## oxygen vacancy with incorporated sulfur near the interface between amorphous HfO₂ and the amorphous In₂O₃ beneath it, 0.6 Å into the amorphous In2O3 from interface 1
HISS results
remark: one site in one model; includes a wider rearrangement of the stack; not checked against measurements
S binding energy at fixed charge state q = +1 (free-atom reference, positive = bound): 2.44 eV

## wurtzite GaN, Ag_{Ga}, net spin 2 μB at charge 0 and 1 μB at charge -1
HISS results
mass-weighted displacement ΔQ between charge states 0 and -1: 1.43 amu^½ Å
peak atomic displacement for the 0/-1 charge-state pair: 0.07 angstrom

## interstitial C at the asymmetric 40.5° grain boundary (5 -14 3)/(-5 -13 6) (Σ23) in bcc Mo, site ranked 8 of 82 from the most stable by a learned potential, 0.66 solute atoms per nm²
r2SCAN + Landauer transport results
remark: this method missed its lab check on pure metals' clean boundaries
segregation-induced change in GB specific resistance: 0.076 fΩ m²
specific resistance: 1.00 fΩ m²
average reflection probability R for electrons incident from the (5 1̄4 3) grain: 55.4 %
average reflection probability R for electrons incident from the (5̄ 1̄3 6) grain: 54.7 %
G/A (Landauer): 0.5479 ×10¹⁵ S/m²

## 4H-SiC (P6₃mc), Y_{Si}, 4H polytype, charge 0, spin 1/2, on the quasi-cubic site of Si, about Cs symmetry, nucleus: Si with 4 C at 1.86 to 1.91 Å, 1.88 Å from the atom with the most spin, mean of 3 alike
PBEsol on HSE06 geometries results
∫(ρ↑ − ρ↓) dV over the atom's Voronoi cell: 0.006 electrons

## amorphous SiO2 with 4.1 OH per nm², C atom (in C5H13O2Si; bonded to 2 H and 2 C) of the adsorbed product of the step O-H* + Si(nPr)(OMe)3 → O-Si(nPr)(OMe)2* + MeOH, coverage 0.69 per nm²
r2SCAN+rVV10 results
remark: one small patch, and a learned potential made the glass; the surface is metastable, as it has a lower form; the product may have lower forms
C–H bond length: 1.09 angstrom
length of the shortest carbon–carbon bond: 1.52 angstrom
d_max(C–C): 1.54 angstrom
z coordinate relative to the highest non-hydrogen atom of the slab without adsorbate: 2.6 angstrom

## H interstitial in amorphous In-Ga-Zn-O (In:Ga:Zn = 10:1:1), 177-atom sample no. 1
DD-PBE0 results
remark: a learned potential made the glass; not checked against measurements
position of the (+1/-1) defect level below the bottom of the conduction band (energetically most favourable site for each charge, hydride centres only at -1): -1.09 eV
energy of the conduction band minimum relative to the (+1/-1) transition level, between each charge state's most favourable site: -0.82 eV

## IrAl (Pm-3m), free-standing 0.96 nm diameter [100] nanowire, 16 atoms per repeat, as Al8Ir8, 300 K, current along the wire
PBEsol on rescaled r2SCAN geometries results
remark: not checked against measurements
conductance in the ballistic limit: 8.16 G₀
area-normalized ballistic conductance: 0.883 ×10¹⁵ S/m²
Sharvin conductance per unit area relative to the bulk value: 2.58
conductivity ratio σ/σ_bulk assuming equal, constant relaxation times: 2.07

## Ge (Fd3̄m), under a constant hydrostatic tension of 2 GPa, in tension along [111], other stresses relaxed, stress and strain counted from the hydrostatic state
RPBE results
true tensile stress σ at ε = 1%: 1.05 GPa
true tensile stress σ at ε = 2.5%: 2.50 GPa
true tensile stress σ at ε = 5%: 4.62 GPa
true tensile stress σ at ε = 7.5%: 6.31 GPa
true tensile stress σ at ε = 10%: 7.54 GPa
true tensile stress σ at ε = 12.5%: 8.33 GPa

## amorphous HfO₂ with 6.7×10¹⁴ F atoms/cm², ligand transfer F* + SiHCl(CH3)2 → H* + SiFCl(CH3)2, which hands H to a top Hf atom (originally bonded to 5 F and 1 O), 1.19 nm² cell
r2SCAN+rVV10 results
remark: this method missed its lab check on barriers; a higher saddle may lie on the way; one patch of a glass that a learned potential made; the barrier may be largely the molecule's release from another site; the surface is metastable, as it has a lower form
intrinsic activation energy (relative to the adsorbed reactant): 1.41 eV
energy of the transition state relative to the isolated reactants: 0.39 eV
ETS − E_products(ads): 0.10 eV
effective activation energy Ea,eff (largest uphill climb from any state to a later one, desorption included): 1.75 eV

## gaseous Pd(allyl)F, name: (allyl)fluoropalladium
ωB97X-D3(BJ) results
charge on the Pd atom from Hirshfeld population analysis (HPA): 0.59 e
Hirshfeld partial charge on the allyl moiety: -0.08 e
charge on the F atom from Hirshfeld population analysis (HPA): -0.51 e

## a (110) superlattice of rock-salt MgO and CaO, 2 and 2 cation planes in turn, stress-free, space group Pmmn, pseudocubic axes a ≤ b, single domain at 0 K and fixed strain
DFT-LDA results
remark: not checked against measurements; r2SCAN+rVV10 misses the rise in permittivity seen in real (Be,Mg)O films
k value normal to the layers between fields of ±1 MV/cm: 12.1
induced polarization perpendicular to the layers at E = 1 MV/cm: 0.98 μC/cm²
dielectric energy density under a field of 1 MV/cm applied normal to the layers: 0.49 J/cm³

## BCl₃⁺ formation via neutral loss of H₂O from BCl₃(OH₂)⁺ in the gas phase
ωB97M-V//ωB97X-D3(BJ) results
remark: not checked against measurements
energy change on dissociation at 0 K: 1.43 eV

## (101̄0)-oriented 180° domain wall in Al₀.₆₆₇Ca₀.₁₆₇Si₀.₁₆₇N with the wurtzite structure, the zigzag inversion boundary IDB*, one random arrangement of 216 sites
r2SCAN+rVV10 results
average aluminum bond length within a domain: 1.913 angstrom
average calcium bond length within a domain: 2.244 angstrom
average silicon bond length within a domain: 1.793 angstrom
mean bond distance around Al atoms at the domain wall: 1.906 angstrom
mean bond distance around Ca atoms at the domain wall: 2.275 angstrom
mean bond distance around Si atoms at the domain wall: 1.779 angstrom

## gas-phase reaction cyclo[C(CH3)(SiCl3)CHCHCHCH] → cyclo[C(CH2)CHCHCHCH] + SiHCl3
r2SCAN-D4//PBE0-D3(BJ) results
remark: not checked against measurements
reaction enthalpy at 298 K: 131.2 kJ mol⁻¹

## wurtzite GaN with Ca on 16.7% of the cation sites and Si on 16.7% of the cation sites, (0001) film at +2% biaxial strain, one quasi-random Ga32Ca8Si8N48 cell
DFT-LDA results
remark: not checked against measurements
vL along c at constant D: 7.43 km s⁻¹

## amorphous InGaZnO4 of low density (4.75 g/cm³), Zn atom (bonded to 4 O at 1.90 to 2.10 Å), defect-free, quenched sample 2
LAK on r2SCAN geometries results
remark: such values missed their lab check; a learned potential made the glass
zinc-67 quadrupolar coupling C_Q: 34.6 MHz

## gaseous BCl(OH)2, name: chlorodihydroxyborane
B2GP-PLYP-D3(BJ)//ωB97X-D3(BJ) results
remark: not checked against measurements
ionization energy without geometry relaxation: 12.07 eV
IE_ad: 11.36 eV

## CoCp(CO)2 adsorbed on bare Cu2O(111), coverage 0.81 per nm², intact
r2SCAN+rVV10 results
remark: the surface is metastable, as it has a lower form; a bond of the surface opens
largest adsorption-induced change in C-C bond length: 0.024 angstrom

## first intermediate along the Si–N bond-breaking pathway for Si(NHSiH₃)F₂-NHSiH₃ (SiN_x cluster model) + H₃PO₄ in water, 3 further explicit waters, etchant at 1 mol/L, associative path; at this point: adduct
ωB97M-V/SMD//B3LYP-D4 results
Wiberg index of the scissile Si–N bond to the leaving group: 0.79
partial charge on the central Si from IAO population analysis: 1.85 e
partial charge on the leaving nitrogen from intrinsic atomic orbital analysis: -1.18 e
new-bond Si–O Wiberg index: 0.58

## tetragonal WSi₂(112) slab with Si termination and a SiH₃ adsorbate layer, 1.24 nm² cell
rev-vdW-DF2 results
work function at a coverage of 4.8 per nm²: 4.73 eV
average net Bader charge on each adsorbate at 4.8 nm^-2: -0.02 e
work function at a coverage of 5.6 per nm²: 4.85 eV
average net Bader charge on each adsorbate at 5.6 nm^-2: 0.04 e
work function at a coverage of 6.4 per nm²: 4.90 eV
average net Bader charge on each adsorbate at 6.4 nm^-2: 0.03 e

## surface reaction CH₃C(C)CHC(C)CH₂* + O* ⟶ CH₃C(C)CHC(C)CH* + OH* on the Ru(0001) slab
rev-vdW-DF2 results
remark: this method missed its lab check
activation barrier with respect to the separately adsorbed reactants: 1.78 eV

## the aqueous cleavage of the Ga-N bond of Ga(OH)2(H2O)-NHGa(OH)2(H2O) (a cluster model of GaN) by HF2⁻, 3 further explicit waters, etchant at 1 mol/L, a path on which the metal first binds the new group
ωB97M-V/SMD//B3LYP-D4 results
remark: this method missed its lab check; the metal has fewer neighbors than in many solids, so may react far more easily than its film; the metal may hold too few waters; ωB97M-V's barriers on metals are below measured ones; forms with a further bridge, which can be much lower, were left out
free energy of activation ΔG_act (25 °C, max. rise from reactants or any prior minimum): 62.8 kJ mol⁻¹
log₁₀(k_TST/s⁻¹) per bond (25 °C, [etchant] = 1 M): 1.8

## gaseous HfMeCl3, name: trichloro(methyl)hafnium
ωB97X-D3(BJ) results
charge on the Hf atom from Hirshfeld population analysis (HPA): 0.69 e
methyl ligand charge (Hirshfeld): -0.15 e
Hirshfeld charge on each Cl atom: -0.18 e

## Al(CH₃)₃ adsorbed on the Al/Ni-terminated (110) surface of NiAl at an acetylacetonate precoverage of 1.2 nm⁻², 1.64 nm² cell, acac: acetylacetonate
rev-vdW-DF2 results
remark: this method missed its lab check on clean surfaces; the clean surface's cell may differ in width
adsorption energy relative to that on the clean surface (positive = destabilized): -0.10 eV

## polar o-ZrO₂ with 6.25% of the cations replaced by Ge, (001) film at -1% biaxial strain, one quasi-random Zr30Ge2O64 cell
r2SCAN+rVV10 results
Ge effective coordination number: 5.7
average length of bonds to Ge: 1.920 angstrom
Zr effective coordination number: 6.6
average length of bonds to Zr: 2.131 angstrom
O effective coordination number: 3.2
average length of bonds to O: 2.111 angstrom

## gas-phase reaction WF6 + Si(OSiH3)3 → WF5 + SiF(OSiH3)3, second reactant: a molecular model of an E′ centre, which is a threefold Si with an unpaired electron; surface modeled: silica
r2SCAN-D4//ωB97X-D3(BJ) results
remark: not checked against measurements; strong spin-orbit coupling is left out
ΔH‡(298 K) relative to separated reactants on the doublet surface: -20.1 kJ mol⁻¹

## a shorted capacitor of wurtzite AlN (0001) between NiO2-ended LaNiO3(001) electrodes, 8 cation planes thick, cubic perovskite LaNiO3 strained to fit the film, single domain, planes counted from the interface that the polarization points away from
r2SCAN+rVV10 results
remark: not checked against measurements; an electrode reconstructed; an interface reacted
local cation–anion polar displacement normal to the interface at cation plane 7: 0.59 angstrom
local cation–anion polar displacement normal to the interface at cation plane 8: 0.60 angstrom

## a 3-atom Mo cluster on bare TiN(100), lowest form found, unreacted with the surface
GGA-PBEsol results
remark: the same calculation in r2SCAN+rVV10 missed its lab check
−E_form per atom of the adsorbed cluster, relative to isolated adatoms (positive = stable): 1.73 eV
energy cost of splitting off one atom as an isolated adatom: 2.33 eV
energy per metal atom referenced to the bulk phase of the metal: 2.50 eV
binding energy per atom relative to free atoms (positive = bound): 4.62 eV

## gaseous V(OH)⁺, quartet, cation of: hydroxovanadium
ωB97X-D3(BJ) results
zero-point vibrational energy: 0.317 eV

## β-ZrSi (Cmcm)
rev-vdW-DF2 results
harmonic formation enthalpy at 298 K: -0.934 eV/atom

## product complex of the gas-phase silylation Mo((CH3)3CN)2(N(CH3)2)2 + Si2H6 → Mo((CH3)3CN)2(N(CH3)2)(SiH3) + SiH3N(CH3)2, singlet
r2SCAN-D4//ωB97X-D3(BJ) results
remark: not checked against measurements
enthalpy minus the summed enthalpies of the isolated reactants, all at 298 K: -29.3 kJ mol⁻¹

## amorphous Al₈Mo₃ (a-Al₈Mo₃), melt-quenched
r2SCAN on PBEsol geometries results
remark: a learned potential made the glass
N(EF): 0.41 states/(eV atom)
energy above the C2/m crystal: 0.308 eV/atom